1. orthorhombic MgPdIn (space group Pnma): r2SCAN lightness in the CIE L*a*b* color space 82, a* 0.00, CIE b* 2, chroma C* 2
2. orthorhombic NbMn2B4 (space group Immm): r2SCAN lightness in the CIE L*a*b* color space 78, a* 1, CIE b* 4, chroma C* 4
3. tetragonal HfTiCu2Si4 (space group P4mm): r2SCAN lightness in the CIE L*a*b* color space 77, a* 5, CIE b* 1, chroma C* 5
4. marcasite-type RuN2: r2SCAN lightness in the CIE L*a*b* color space 79, a* 2, CIE b* 9, chroma C* 9
5. cubic perovskite YRh3B: r2SCAN lightness in the CIE L*a*b* color space 80, a* 1, CIE b* -6, chroma C* 6
6. tetragonal Ti4CoPd3 (space group P4/mmm): r2SCAN lightness in the CIE L*a*b* color space 74, a* 5, CIE b* 1, chroma C* 5
7. hexagonal Sc8IrGa3 (space group P63mc): r2SCAN lightness in the CIE L*a*b* color space 77, a* -2, CIE b* 6, chroma C* 6
8. trigonal Ti8Ga4CN3 (space group P-3m1): r2SCAN lightness in the CIE L*a*b* color space 79, a* -5, CIE b* 4, chroma C* 7
9. Sr2Pd6AlP (space group R-3m): r2SCAN lightness in the CIE L*a*b* color space 75, a* 2, CIE b* 0.00, chroma C* 2
10. rock-salt YTe (space group Fm-3m): r2SCAN+rVV10 lightness in the CIE L*a*b* color space 60, a* 17, CIE b* 40, chroma C* 43
11. cubic Ti3NbN4 (space group Pm-3m): r2SCAN lightness in the CIE L*a*b* color space 92, a* -3, CIE b* 25, chroma C* 25
12. hexagonal Ti4Ga3 (space group P6/mmm): r2SCAN lightness in the CIE L*a*b* color space 78, a* 2, CIE b* 2, chroma C* 3